Calculations on substitutional Cl on one Si site 1.9 Å below the Si-terminated TaSi₂(101̄2) surface (Cl displaced from the lattice site after relaxation) with RPBE on rescaled rev-vdW-DF2 geometries (remark: the same calculation in rev-vdW-DF2 missed its lab check on pure metals; a host atom moved far off its site; metastable, as a structure with a displaced host atom lies lower) yield a substitution energy of Cl for Si (Cl referenced to gas-phase HCl minus ½ H₂, Si to solid Si) of 2.32 eV and an E_segr from a like site at 4.2 Å depth to this site (negative if exothermic) of -1.60 eV.

With r2SCAN+rVV10 with PBEsol's Born charges and ε∞, we obtain for rutile TiO₂ ((110) film at -3% biaxial strain, space group Imma, the ideal rutile cell's axes a ≤ b, single domain at 0 K and fixed strain) (remark: this method missed its lab check; functionals give different space groups; undoped rutile TiO2 comes out much too soft) a mean static relative permittivity of 73.6, a static dielectric constant εs normal to the film plane of 76.0, a static κ along the a axis of 59.8, a static permittivity εb of 59.8 and a static k value in the c direction of 101.

Calculations on H₂(a) + Cl(a) → HCl(a) + H(a) on Cu(111) with harmonic transition-state theory on optB88-vdW//rev-vdW-DF2 (remark: the same calculation in rev-vdW-DF2 missed its lab check on barriers) yield a log10 of the forward rate constant in s⁻¹ at 200 °C, per site at unit coverages of -0.8, a log10 of the forward rate constant in s⁻¹ at 300 °C, per site at unit coverages of 1.0, a log10 of the forward rate constant in s⁻¹ at 400 °C, per site at unit coverages of 2.2 and a log10(k_rev/s⁻¹) at 300 °C, per site at unit coverages of 9.8.

Calculations on the 14 O atoms (those within 4 Å of the defect) at an O vacancy holding one H (charge -1; as H on metal; the missing O was bonded to 1 Ga and 3 Zn; nearest metals Zn at 2.0 Å, Ga at 2.2 Å, Zn at 2.5 Å, Zn at 2.5 Å and Zn at 2.7 Å) in amorphous InGaZnO4 of low density (5.53 g/cm³) with DFT (r2SCAN) (remark: not checked against measurements; a learned potential made the glass; it may ionize in a larger cell; metals trap two of the electrons, and in HSE06 such forms are almost never as stable as charge +1; without the cell's charged background, about 0.2 eV higher per unit of positive charge) yield an average initial-state O 1s core-level binding energy shift relative to the same atoms in the defect-free structure of 0.05 eV.

Calculations on AlCl₃ on clean C54-TiSi₂(001) (intact molecule, surface coverage 0.64 nm^-2) with optB88-vdW (remark: the thin slab distorts; the surface is metastable, as it has a lower form; at best metastable, as a reacted form is lower in r2SCAN+rVV10; a bond of the surface opens) yield a length of the shortest adsorbate-to-surface Cl-Ti bond of 2.48 Å.

With optB88-vdW//rev-vdW-DF2, we obtain for the elementary step SiH₂I₂* → SiH₂I* + I* on the Ru/Si-terminated (110) surface of RuSi in the CsCl structure type (remark: the same calculation in rev-vdW-DF2 missed its lab check; it probably has a faster way to split; only an estimate, as no saddle converged) a forward barrier Ea,fwd, referenced to the adsorbed reactant of 0.18 eV and an Ea,app (from the gas-phase reactant) of -1.55 eV.

Calculations on a Se-on-O substitution in α-quartz SiO₂ (total magnetization (μB): 2 for q = +2, 1 for q = +1, metastable minimum for q = +2) with DFT (r2SCAN) (remark: the carrier changes its orbital on the way; one vibration describes it poorly; from an extrapolated curve; such barriers missed their lab check, and real ones can be far lower) yield a Marcus-theory energy barrier to hole capture, initial charge +1 of 0.39 eV.

Calculations on the reaction MoCl5 → MoCl4* + Cl* at a full inhibitor layer of (dimethylamino)trimethylsilane (bound by SiMe3(NMe2) → SiC5H14N* + ½ H2; 2.0 per nm²) on W (110), bare (at a gas pressure of 10 Pa, in a 1.48 nm² simulation cell) with transition-state theory on rev-vdW-DF2//r2SCAN+rVV10 (remark: not checked against measurements; from a constrained structure, not a true saddle; its electronic state is in doubt; the inhibitors move aside, over an unknown barrier; the product can fall back, so it assumes a further step that takes 1 s; with estimated vibrations) yield a base-10 logarithm of the per-site net rate in s⁻¹ at 250 °C, assuming no competing reactions of -0.8, a base-10 logarithm of the per-site net rate in s⁻¹ at 400 °C, assuming no competing reactions of -0.4 and a base-10 logarithm of the per-site net rate in s⁻¹ at 550 °C, assuming no competing reactions of -0.2.